DFT results

Calculations on neutral aqueous hydrolysis of Si(OH)3–OSiH3 (a cluster mimicking SiO2) at the Si–O bond (2 further explicit waters, in pure water, associative path) with PBE0-D3(BJ)/SMD//B3LYP-D4 (remark: this method missed its lab check; the change with temperature is unreliable) yield a log10 of the pseudo-first-order Eyring rate constant per bond in s⁻¹ at 80 °C in pure water of -1.9 and a log10 of the pseudo-first-order Eyring rate constant per bond in s⁻¹ at 160 °C in pure water of -1.2.
Calculations on the aqueous Si-Si bond oxidation reaction SiH2(OH)-SiH2SiH3 + H2O2 (cluster model of silicon) (3 further explicit waters, etchant at 1 mol/L, multistep oxidation) with LC-ωPBE-D3(BJ)/SMD//B3LYP-D4 (remark: this method missed its lab check; the change with temperature is unreliable) yield a log10 of the per-bond transition state theory rate in s⁻¹ at 80 °C in 1 M etchant of -7.8.
Calculations on the cleavage of the Y–O bond by H3PO4 in water for the Y(OH)2(H2O)-OY(OH)2(H2O) cluster model of Y2O3 (3 further explicit waters, etchant at 1 mol/L, a path on which the metal first binds the new group) with r2SCAN-D4/SMD//B3LYP-D4 (remark: this method missed its lab check; the change with temperature is unreliable; the metal has fewer neighbors than in many solids, so may react far more easily than its film; the metal may hold too few waters; ωB97M-V's barriers on metals are below measured ones; forms with a further bridge, which can be much lower, were left out) yield a log10 of the per-bond transition state theory rate in s⁻¹ at 80 °C in 1 M etchant of 5.9 and a log10 of the per-bond transition state theory rate in s⁻¹ at 160 °C in 1 M etchant of 7.1.
Calculations on the aqueous cleavage of the Ge-Si bond of Ge(SiH3)2F-SiH3 (a cluster model of SiGe) by HF (3 further explicit waters, etchant at 1 mol/L, associative path) with LC-ωPBE-D3(BJ)/SMD//B3LYP-D4 (remark: this method missed its lab check; the change with temperature is unreliable; ωB97M-V's barriers for Ge and SiGe are far above those from measured etch rates) yield a log10 of the per-bond transition state theory rate in s⁻¹ at 80 °C in 1 M etchant of -13.3.
With PBE0-D3(BJ)/SMD//B3LYP-D4, we obtain for the aqueous cleavage of the Si-O bond of Si(OH)3-OSiH3 (a cluster model of SiO2) by HF with H3O⁺ (3 further explicit waters, etchant at 1 mol/L, its parts already together, associative path) (remark: this method missed its lab check; the change with temperature is unreliable) a log10 of the Eyring rate constant per bond (s⁻¹) at 80 °C and 1 M preassociated etchant of 1.4.
With DLPNO-CCSD(T)/CBS//B3LYP-D4 plus ωB97M-V/SMD solvation, we obtain for the Si-Si cleavage reaction between F⁻(aq) and the Si(SiH3)3-SiH3 cluster model of silicon (3 further explicit waters, etchant at 1 mol/L, direct path with no adduct) (remark: this method missed its lab check; the change with temperature is unreliable) a log10 of the per-bond transition state theory rate in s⁻¹ at 80 °C in 1 M etchant of -9.8.
Calculations on Si–O bond scission in aqueous Si(OH)2F-OSi(OH)3, a molecular model of SiO2, by H2O with the aid of H2SO4 (3 further explicit waters, etchant at 1 mol/L, its parts already together, associative path) with r2SCAN-D4/SMD//B3LYP-D4 (remark: this method missed its lab check; the change with temperature is unreliable) yield a log10 of the Eyring rate constant per bond (s⁻¹) at 80 °C and 1 M preassociated etchant of 3.3 and a log10 of the Eyring rate constant per bond (s⁻¹) at 160 °C and 1 M preassociated etchant of 3.0.
Calculations on the F⁻-induced scission of the Hf–O bond of HfF3-OSi(OH)3 (a model cluster for Hf silicate) in water (3 further explicit waters, etchant at 1 mol/L, a path on which the metal first binds the new group) with r2SCAN-D4/SMD//B3LYP-D4 (remark: this method missed its lab check; the change with temperature is unreliable; rough, as its top isn't a saddle; the metal has fewer neighbors than in many solids, so may react far more easily than its film; the metal may hold too few waters; ωB97M-V's barriers on metals are below measured ones; forms with a further bridge, which can be much lower, were left out) yield a log10 of the per-bond transition state theory rate in s⁻¹ at 80 °C in 1 M etchant of 5.0.
With LC-ωPBE-D3(BJ)/SMD//B3LYP-D4, we obtain for HF2⁻-induced Ge–Ge cleavage of Ge(GeH3)3-GeH3 in water (cluster model for Ge) (3 further explicit waters, etchant at 1 mol/L, direct path with no adduct) (remark: this method missed its lab check; the change with temperature is unreliable; ωB97M-V's barriers for Ge and SiGe are far above those from measured etch rates) a log10 of the per-bond transition state theory rate in s⁻¹ at 80 °C in 1 M etchant of -16.5.
Calculations on the reaction in water in which HF, acting with H3PO4, cleaves the Si–O bond of a SiF3-OSi(OH)3 cluster used to model SiO2 (3 further explicit waters, etchant at 1 mol/L, its parts already together, associative path) with ωB97M-V/C-PCM//B3LYP-D4 (remark: this method missed its lab check; the change with temperature is unreliable) yield a log10 of the Eyring rate constant per bond (s⁻¹) at 80 °C and 1 M preassociated etchant of 3.6 and a log10 of the Eyring rate constant per bond (s⁻¹) at 160 °C and 1 M preassociated etchant of 3.2.
Calculations on neutral aqueous hydrolysis of Ge(SiH3)2F–SiH3 (a cluster mimicking SiGe) at the Ge–Si bond (3 further explicit waters, in pure water, associative path) with r2SCAN-D4/SMD//B3LYP-D4 (remark: this method missed its lab check; the change with temperature is unreliable; ωB97M-V's barriers for Ge and SiGe are far above those from measured etch rates) yield a log10 of the pseudo-first-order Eyring rate constant per bond in s⁻¹ at 80 °C in pure water of -11.3 and a log10 of the pseudo-first-order Eyring rate constant per bond in s⁻¹ at 160 °C in pure water of -8.3.
With r2SCAN-D4/SMD//B3LYP-D4, we obtain for the aqueous Hf(OH)3-OHf(OH)3 + F⁻ reaction (Hf–O cleavage, HfO2 cluster model) (3 further explicit waters, etchant at 1 mol/L, a path on which the metal first binds the new group) (remark: this method missed its lab check; the change with temperature is unreliable; the metal has fewer neighbors than in many solids, so may react far more easily than its film; the metal may hold too few waters; ωB97M-V's barriers on metals are below measured ones; forms with a further bridge, which can be much lower, were left out) a log10 of the per-bond transition state theory rate in s⁻¹ at 80 °C in 1 M etchant of 6.0.
Calculations on Si–N bond cleavage in the silicon nitride cluster model Si(NH2)3-N(SiH3)2 by two HF molecules in aqueous solution (3 further explicit waters, etchant at 1 mol/L, its parts already together, associative path) with PBE0-D3(BJ)/SMD//B3LYP-D4 (remark: this method missed its lab check; the change with temperature is unreliable; probably overstates the barrier, as another protonated group would leave first; another path, with a much lower barrier, may be taken instead; ωB97M-V's Si-N barriers are far below those from measured etch rates) yield a log10 of the Eyring rate constant per bond (s⁻¹) at 80 °C and 1 M preassociated etchant of 1.9.
With ωB97M-V/C-PCM//B3LYP-D4, we obtain for rupture of the silicon–carbon bond of the low-k organosilicate model compound SiF3-CH3 by HF in an aqueous medium (1 further explicit water, etchant at 1 mol/L, associative path) (remark: this method missed its lab check; the change with temperature is unreliable) a log10 of the per-bond transition state theory rate in s⁻¹ at 80 °C in 1 M etchant of -11.8.
With LC-ωPBE-D3(BJ)/SMD//B3LYP-D4, we obtain for the aqueous oxidation of the Si-Ge bond of SiH2(GeH3)-GeH3 (a cluster model of SiGe) by H2O2 (3 further explicit waters, etchant at 1 mol/L, multistep oxidation) (remark: this method missed its lab check; the change with temperature is unreliable; ωB97M-V's barriers for Ge and SiGe are far above those from measured etch rates) a log10 of the per-bond transition state theory rate in s⁻¹ at 80 °C in 1 M etchant of -10.2.
Calculations on the attack of aqueous HO2⁻ on the Si model cluster SiH2(SiH3)-SiH3 that splits the Si–Si bond while preserving the anion's O–O linkage (3 further explicit waters, etchant at 1 mol/L, associative path) with ωB97M-V/C-PCM//B3LYP-D4 (remark: this method missed its lab check; the change with temperature is unreliable; rough, as its top isn't a saddle) yield a log10 of the per-bond transition state theory rate in s⁻¹ at 80 °C in 1 M etchant of 3.5.
Calculations on the aqueous oxidation of the Ge-H bond of GeH(SiH3)F-H (a cluster model of SiGe) by peracetic acid (3 further explicit waters, etchant at 1 mol/L, multistep oxidation) with PBE0-D3(BJ)/SMD//B3LYP-D4 (remark: this method missed its lab check; the change with temperature is unreliable; B3LYP-D4 and ωB97M-V disagree, so the saddle may be misplaced; ωB97M-V's barriers for Ge and SiGe are far above those from measured etch rates) yield a log10 of the per-bond transition state theory rate in s⁻¹ at 80 °C in 1 M etchant of -3.5.
With LC-ωPBE-D3(BJ)/SMD//B3LYP-D4, we obtain for the aqueous cleavage of the V-O bond of VO(OH)2-OVO(OH)2 (a cluster model of V2O5) by HF (3 further explicit waters, etchant at 1 mol/L, a path on which the metal first binds the new group) (remark: this method missed its lab check; the change with temperature is unreliable; the metal has fewer neighbors than in many solids, so may react far more easily than its film; the metal may hold too few waters; ωB97M-V's barriers on metals are below measured ones; forms with a further bridge, which can be much lower, were left out) a log10 of the per-bond transition state theory rate in s⁻¹ at 80 °C in 1 M etchant of 3.1.
With PBE0-D3(BJ)/SMD//B3LYP-D4, we obtain for the aqueous cleavage of the Si-N bond of Si(NHSiH3)3-NH2 (a cluster model of silicon nitride) by HF2⁻ with NH4⁺ (3 further explicit waters, etchant at 1 mol/L, its parts already together, associative path) (remark: this method missed its lab check; the change with temperature is unreliable; ωB97M-V's Si-N barriers are far below those from measured etch rates) a log10 of the Eyring rate constant per bond (s⁻¹) at 80 °C and 1 M preassociated etchant of 6.0.
Calculations on the aqueous cleavage of the Si-O bond of Si(OH)3-OAl(OH)3⁻ (a cluster model of a silicate of Al) by water (helped by H3PO4) (3 further explicit waters, etchant at 1 mol/L, associative path) with ωB97M-V/C-PCM//B3LYP-D4 (remark: this method missed its lab check; the change with temperature is unreliable; the metal has fewer neighbors than in many solids, so may react far more easily than its film; the metal may hold too few waters; forms with a further bridge, which can be much lower, were left out) yield a log10 of the per-bond transition state theory rate in s⁻¹ at 80 °C in 1 M etchant of 1.0 and a log10 of the per-bond transition state theory rate in s⁻¹ at 160 °C in 1 M etchant of 1.0.
Calculations on the aqueous oxidation of the Si-H bond of Si(OSiH3)(SiH3)2-H (a cluster model of silicon's native oxide) by HO2⁻ (3 further explicit waters, etchant at 1 mol/L, multistep oxidation) with PBE0-D3(BJ)/SMD//B3LYP-D4 (remark: this method missed its lab check; the change with temperature is unreliable) yield a log10 of the per-bond transition state theory rate in s⁻¹ at 80 °C in 1 M etchant of 4.9.
Calculations on the silicon nitride wet-etch step in which water, aided by H2SO4, cleaves the Si-N bond of the model cluster Si(NH2)2(OH)-NHSiH3 in aqueous solution (3 further explicit waters, etchant at 1 mol/L, its parts already together, associative path) with r2SCAN-D4/SMD//B3LYP-D4 (remark: this method missed its lab check; the change with temperature is unreliable; probably overstates the barrier, as another protonated group would leave first; ωB97M-V's Si-N barriers are far below those from measured etch rates) yield a log10 of the Eyring rate constant per bond (s⁻¹) at 80 °C and 1 M preassociated etchant of 6.6 and a log10 of the Eyring rate constant per bond (s⁻¹) at 160 °C and 1 M preassociated etchant of 7.9.
Calculations on Ge–H bond scission by OH⁻(aq) in the GeH(GeH3)2-H cluster model of germanium (no further explicit waters, etchant at 1 mol/L, direct path with no adduct) with r2SCAN-D4/SMD//B3LYP-D4 (remark: this method missed its lab check; the change with temperature is unreliable; rough, as its top isn't a saddle; with so few waters the separated reactants lie too high, so the etchant seems too reactive; ωB97M-V's barriers for Ge and SiGe are far above those from measured etch rates) yield a log10 of the per-bond transition state theory rate in s⁻¹ at 80 °C in 1 M etchant of 0.7.
With LC-ωPBE-D3(BJ)/SMD//B3LYP-D4, we obtain for wet-chemical Si-Ge bond oxidation in SiGe (SiH2(GeH3)-GeH3 cluster) by aqueous H2O2 containing HCl (3 further explicit waters, etchant at 1 mol/L, its parts already together, one-step oxidation) (remark: this method missed its lab check; the change with temperature is unreliable; ωB97M-V's barriers for Ge and SiGe are far above those from measured etch rates) a log10 of the Eyring rate constant per bond (s⁻¹) at 80 °C and 1 M preassociated etchant of -12.5.
With LC-ωPBE-D3(BJ)/SMD//B3LYP-D4, we obtain for the aqueous cleavage of the Si-N bond of Si(OH)3-NHSiF3 (a cluster model of silicon nitride) by water (3 further explicit waters, in pure water, associative path) (remark: this method missed its lab check; the change with temperature is unreliable; ωB97M-V's Si-N barriers are far below those from measured etch rates) a log10 of the pseudo-first-order Eyring rate constant per bond in s⁻¹ at 80 °C in pure water of -1.4 and a log10 of the pseudo-first-order Eyring rate constant per bond in s⁻¹ at 160 °C in pure water of -0.7.
Calculations on the wet-etch reaction in which HF in water breaks the Si-Si bond of silicon modeled as a Si(OH)3-SiH3 cluster (1 further explicit water, etchant at 1 mol/L, associative path) with PBE0-D3(BJ)/SMD//B3LYP-D4 (remark: this method missed its lab check; the change with temperature is unreliable) yield a log10 of the per-bond transition state theory rate in s⁻¹ at 80 °C in 1 M etchant of -3.0.
Calculations on the cleavage of the Si–O bond by NH3 in water for the Si(OH)F2-OSiH3 cluster model of SiO2 (3 further explicit waters, etchant at 1 mol/L, associative path) with PBE0-D3(BJ)/SMD//B3LYP-D4 (remark: this method missed its lab check; the change with temperature is unreliable) yield a log10 of the per-bond transition state theory rate in s⁻¹ at 80 °C in 1 M etchant of 1.4.
Calculations on the aqueous cleavage of the Si-N bond of Si(NHSiH3)(NH2)2-NH2 (a cluster model of silicon nitride) by H3PO4 (3 further explicit waters, etchant at 1 mol/L, associative path) with ωB97M-V/C-PCM//B3LYP-D4 (remark: this method missed its lab check; the change with temperature is unreliable; ωB97M-V's Si-N barriers are far below those from measured etch rates) yield a log10 of the per-bond transition state theory rate in s⁻¹ at 80 °C in 1 M etchant of 6.0 and a log10 of the per-bond transition state theory rate in s⁻¹ at 160 °C in 1 M etchant of 7.1.
With DLPNO-CCSD(T)/CBS//B3LYP-D4 plus ωB97M-V/SMD solvation, we obtain for the HF-assisted hydrolysis of the Si–Cl bond in SiCl2(OH)-Cl in aqueous solution (3 further explicit waters, etchant at 1 mol/L, associative path) (remark: this method missed its lab check; the change with temperature is unreliable) a log10 of the per-bond transition state theory rate in s⁻¹ at 80 °C in 1 M etchant of 2.7.
With DLPNO-CCSD(T)/CBS//B3LYP-D4 plus ωB97M-V/SMD solvation, we obtain for Si–O bond cleavage in the silicon oxynitride cluster model Si(NH2)2(OH)-OSiH3 by OH⁻ in aqueous solution (3 further explicit waters, etchant at 1 mol/L, associative path) (remark: this method missed its lab check; the change with temperature is unreliable) a log10 of the per-bond transition state theory rate in s⁻¹ at 80 °C in 1 M etchant of 3.0.
Calculations on the aqueous cleavage of the Ge-H bond of GeH3-H by OH⁻ (3 further explicit waters, etchant at 1 mol/L, associative path) with ωB97M-V/C-PCM//B3LYP-D4 (remark: this method missed its lab check; the change with temperature is unreliable; rough, as its top isn't a saddle; ωB97M-V's barriers for Ge and SiGe are far above those from measured etch rates) yield a log10 of the per-bond transition state theory rate in s⁻¹ at 80 °C in 1 M etchant of -5.5.
With ωB97M-V/C-PCM//B3LYP-D4, we obtain for Ta–O bond scission in aqueous TaO(OH)2-OTaO(OH)2, a molecular model of Ta2O5, by H2O with the aid of NH3 (3 further explicit waters, etchant at 1 mol/L, hydrolysis) (remark: this method missed its lab check; the change with temperature is unreliable; rough, as its top isn't a saddle; the metal has fewer neighbors than in many solids, so may react far more easily than its film; the metal may hold too few waters; ωB97M-V's barriers on metals are below measured ones; forms with a further bridge, which can be much lower, were left out) a log10 of the per-bond transition state theory rate in s⁻¹ at 80 °C in 1 M etchant of -2.4.